[ωB97M-V//ωB97X-D3(BJ)] gas-phase dissociation BMe2(NCO) → BMe2 + NCO (remark: not checked against measurements): dissociation energy at 0 K = 5.90 eV
[DFT (PBEsol)] diamond cubic silicon, substitutional Fe (FeSi), charge -1, 1 unpaired electron (remark: rough, as its electronic state depends on the k-points): on-site force constant of Fe along the softest direction = 14.2 eV/Å², on-site IFC of Fe (intermediate axis) = 14.2 eV/Å², on-site IFC of Fe (stiffest axis) = 17.6 eV/Å²
[r2SCAN + Boltzmann transport] fcc Al(111) surface with an added Al layer whose lattice sites are randomly filled to a coverage of 0.75 ML, mean of 2 samples, 111 Å² surface cell (remark: this method missed its lab check): fraction of drift momentum lost in surface scattering, 1 - p (0 if specular) = 0.889, dρ/d(1/t) per surface in the thick-film limit = 8.42 μΩ cm nm
[r2SCAN on r2SCAN+rVV10 geometries] porous OSG low-k dielectric (SiCOH) with Si:CH3 = 3:2 (represented by Si27C18O45H54), reaction Si-CH3 + HF → Si-F + CH4 of one molecule with one Si-CH3 bond, at one 1.83 Å bond picked as typical, with the attacked Si bonded to 3 O and 1 C, and the leaving C to 3 H and 1 Si at angles of 110°, 110° and 112° to the bond (remark: barely checked against measurements; the glass is a bond-switching model; probably about 0.2 eV too low, to judge by coupled cluster on molecules): transition-state energy relative to the gas-phase molecule and pristine glass = 1.51 eV, transition-state energy above the molecule's lowest state beside the bond = 1.86 eV
[r2SCAN on HSE06 geometries] monoclinic zirconia, Cl–vacancy complex (ClO–VO), charge -2, spin 1/2, on the O site with 4 Zr at a mean 2.21 Å and the O site with 3 Zr at a mean 2.09 Å, about C1 symmetry, nucleus: Zr with 6 O at 2.10 to 2.30 Å, with the most spin (remark: not checked against measurements): ⁹¹Zr quadrupole coupling constant CQ = -31.2 MHz
[DFT (PBEsol)] wurtzite zinc oxide, V(Zn)-mediated In(Zn) diffusion, path: the lowest for long-range travel within one plane, charge -1 (remark: not checked against measurements): activation energy for migration = 1.13 eV
[transition-state theory on ωB97M-V//r2SCAN+rVV10] hydrogen-terminated Si(001)-2×1 surface, reaction Si3H8(g) + H* → SiH3* + Si2H6(g) (exchange with a surface group; the molecule's Si atom gives one of its own H atoms to the leaving group, and takes the surface's) at a surface Ge atom next to Ge, 2.36 nm² cell (remark: not checked against measurements): log10 of the rate coefficient in s⁻¹ for crossing the barrier out of the adsorbed state at 800 °C = 3.8, log10 of the rate coefficient in s⁻¹ for crossing the barrier out of the adsorbed state at 1000 °C = 5.2
[scalar-relativistic r2SCAN] an isolated pair of neutral He and Ni atoms, lowest electronic state found, spin-unrestricted: number of spin-up minus spin-down electrons with the atoms 0.05 Å apart = 0.00, number of spin-up minus spin-down electrons with the atoms 0.07 Å apart = 0.00, number of spin-up minus spin-down electrons with the atoms 0.1 Å apart = 0.00, number of spin-up minus spin-down electrons with the atoms 0.125 Å apart = 0.00, number of spin-up minus spin-down electrons with the atoms 0.15 Å apart = 0.00, number of spin-up minus spin-down electrons with the atoms 0.2 Å apart = 0.00
[harmonic transition-state theory on RPBE//rev-vdW-DF2] SiH3SiH2(a) → SiH3(a) + SiH2(a) on the Si-terminated (111) surface of TiSi2 with the C54 structure: log₁₀ of the forward rate constant kf (s⁻¹) at 200 °C = 11.0, log₁₀ of the forward rate constant kf (s⁻¹) at 300 °C = 11.3, log₁₀ of the forward rate constant kf (s⁻¹) at 400 °C = 11.5, log10 of the site-normalized backward rate constant in s⁻¹ at unit coverages, 300 °C = 11.0
[BEEF-vdW on rescaled rev-vdW-DF2 geometries] Al substituting for one Mo atom at a depth of 0.7 Å in Mo(111) (remark: the same calculation in rev-vdW-DF2 missed its lab check on pure metals): substitution energy of Al for Mo relative to bulk Al and bulk Mo = -0.73 eV, E_seg (vs. equivalent site 5.2 Å deep, negative when this site is preferred) = -0.60 eV
[PBE0-D3(BJ)/SMD//B3LYP-D4 with no outer waters] the aqueous equilibrium [Cu(H2O)6]²⁺ + C6H5O⁻ ⇌ [Cu(C6H5O)(H2O)5]⁺ + H2O, ligand, in any protonation state: phenolate (remark: the same calculation in ωB97M-V/SMD missed its lab check; the method's mean absolute error on like measurements is 8.8 log units): base-10 logarithm of the binding constant K at 25 °C = 12.2
[PBE0-D3(BJ)/SMD//B3LYP-D4] aqueous cleavage of the Si-O bond of Si(C2H5)(OH)2-OSiH3 (a cluster model of a low-k film or a silane's monolayer) by HF with H3O⁺, 3 further explicit waters, etchant at 1 mol/L, its parts already together, associative path (remark: this method missed its lab check): Gibbs free energy of the reactant complex relative to the separated reactants at 25 °C = 9.4 kJ/mol, ΔG_TS1 vs. isolated reactants (Si–F bond making plus 3 H transfers, T = 25 °C) = 66.7 kJ/mol, relative Gibbs energy of intermediate 1 (adduct, 25 °C, separated reactants = 0) = 34.0 kJ/mol, Gibbs free energy of the second transition state (H transfer) relative to the separated reactants at 25 °C = 57.3 kJ/mol, Gibbs free energy change from the separated reactants to the second intermediate, an adduct, at 25 °C = 50.3 kJ/mol, ΔG‡ for Si-O cleavage with H transfer via TS3 measured from the separated reactants at 25 °C = 55.9 kJ/mol
[one-shot HSE06 on r2SCAN+rVV10 orbitals and geometries] substrate-free Hf0.5Zr0.5O2 film 6 cation layers thick, cut parallel to the (001) plane of the monoclinic P21/c crystal, Hf and Zr in alternate planes, with 3 H2O taken up on each face per 27 Å² cell (remark: the same calculation in r2SCAN+rVV10 missed its lab check): surface energy (mean of both faces, relative to the crystal and free H2O at 0 K) = -0.23 J/m², total-energy change on adsorption per H2O added to the pristine slab (negative if stabilizing) = -0.981 eV
[r2SCAN meta-GGA] germanium-I, substitutional N (NGe), at the measured lattice, charge 0, Td symmetry, local vibrational mode: the only one, 3-fold degenerate (remark: the cell may be too small; may depend on the cell's size and k-points): proportion of the vibrational mode's kinetic energy localised on the nitrogen of the defect = 0.86, squared amplitude of the normalized mass-weighted eigenvector on a Ge atom 2.14 Å from the defect N, largest of 4 such values = 0.03, fraction of the mode's kinetic energy on a Ge atom 2.14 Å from the defect's N atom (2nd largest fraction among 4 such atoms) = 0.03, 3rd largest fractional contribution to the mode kinetic energy among the 4 Ge neighbors 2.14 Å away from the N of the defect = 0.03, 4th largest fractional contribution to the mode kinetic energy among the 4 Ge neighbours 2.14 Å away from the N of the defect = 0.03
[scalar-relativistic r2SCAN] isolated neutral F–Co atom pair, lowest electronic state found, spin-unrestricted: number of spin-up minus spin-down electrons with the atoms 0.125 Å apart = 0.00, number of spin-up minus spin-down electrons with the atoms 0.15 Å apart = 2, number of spin-up minus spin-down electrons with the atoms 0.2 Å apart = 2, number of spin-up minus spin-down electrons with the atoms 0.25 Å apart = 0.00, number of spin-up minus spin-down electrons with the atoms 0.3 Å apart = 0.00, number of spin-up minus spin-down electrons with the atoms 0.35 Å apart = 2
[r2SCAN+rVV10] P21/c-phase Hf0.5Zr0.5O2 doped with calcium (3.12% of cations), with oxygen vacancies on 1.56% of oxygen sites for charge compensation and on another 3.12% without compensation, stress-free, one quasi-random Zr16Hf15CaO61 cell (remark: not checked against measurements): pseudocubic lattice parameter, shortest axis = 5.112 Å, median of the three pseudocubic lattice parameters = 5.198 Å, largest of the three pseudocubic cell lengths = 5.292 Å
[DD-PBE0] interstitial H in amorphous Ga-Zn oxide (Ga:Zn = 1:1), mean over sites, Fermi level at the conduction band minimum, against ½H2 (remark: a learned potential made the glass; not checked against measurements): E_form, charge state +1 = 0.41 eV, ΔEf for q = -1, considering only hydridic H for q = -1 = 0.05 eV
[r2SCAN+rVV10//rev-vdW-DF2] CN* → C* + N* on N-precovered Ru(0001) (5.9 N/nm²), 1.02 nm² cell (remark: not checked against measurements): ΔrE for separately adsorbed species = 0.57 eV
[r2SCAN+rVV10] isolated TiO2(112) slab of 4 cation layers cleaved from bulk anatase (I41/amd), bare (remark: not checked against measurements): mean QTAIM charge of the cations in cation plane 1 from the surface (top and bottom averaged) = 2.25 e, mean QTAIM charge of the cations in cation plane 2 from the surface (top and bottom averaged) = 2.35 e
[r2SCAN molecular dynamics] pristine monoclinic HfO2(-111), one impact of a neutral 15 eV Ar atom, incident along the normal, on a line that passes 0.80 Å from O 1.2 Å below the top and 1.59 Å from Hf 1.2 Å below the top, slab at 0 K, depths below the host's highest atom, negative above it (remark: the total energy wasn't well conserved; one trajectory, not a mean): change in potential energy ΔU at t = 227.7 fs = 5.35 eV
[transition-state theory on optB88-vdW//r2SCAN+rVV10] W native oxide, modeled as a-WO3 with 4.1 OH/nm², reaction O-H* + MoO2Cl2 → O-MoO2Cl* + HCl at a full inhibitor layer of ethanol (bound by EtOH + OH* → C2H5O* + H2O; 3.4 per nm²), less one molecule per cell,, 1.46 nm² cell, gas at 10 Pa (remark: not checked against measurements; from a constrained structure, not a true saddle; one patch of a glass that a learned potential made; with estimated vibrations): Arrhenius activation energy of the reaction from the adsorbed state at 400 °C = 0.66 eV, log k (base 10, k in s⁻¹) for the surface reaction from the adsorbed state at 400 °C = 8.3, log10(k_rev/s⁻¹) at 400 °C = 9.3, base-10 logarithm of the reactive sticking coefficient, 400 °C = -4.1
[PBE0-D3(BJ)//ωB97X-D3(BJ)] gaseous COS, name: carbonyl sulfide: IP_vert = 11.25 eV, adiabatic ionization energy (AIE) = 11.14 eV
[r2SCAN with half a core hole] a-InGaZnO (In:Ga:Zn = 5:1:3), O atom (neighbours Zn at 1.97 Å (which has 4 O), Zn at 2.03 Å (4 O), In at 2.14 Å (5 O), In at 2.19 Å (5 O)), defect-free, quenched sample 3, 1 eV broadening, energy scale calibrated to ZnO's measured peak (remark: such values missed their lab check; a learned potential made the glass): O K-edge XANES onset energy at σ = 0.25 Mb = 531.68 eV, E_centroid (O K-edge XAS, 528–548 eV) = 538.70 eV, photon energy of the 1st of 3 absorption maxima at the oxygen K edge = 533.4 eV, photon energy of O K-edge absorption peak 2 of 3 = 539.3 eV, energy of the 3rd of 3 absorption maxima at the oxygen K edge = 545.5 eV
[r2SCAN ΔSCF] a-InGaZnO4 (low density, 4.75 g/cc), O atom (neighbours Zn at 1.84 Å (which has 4 O), Ga at 1.92 Å (4 O), In at 2.08 Å (5 O); 3.6 Å from the defect) at interstitial H (charge -1; as H on metal; nearest metals Ga at 1.7 Å, In at 2.0 Å, In at 2.4 Å, In at 3.2 Å and Ga at 3.4 Å) (remark: not checked against measurements; a learned potential made the glass; usually not the lowest form at this charge; without the cell's charged background, about 0.2 eV higher per unit of positive charge): oxygen 1s core-level binding energy minus its mean value in the film without defects = -0.45 eV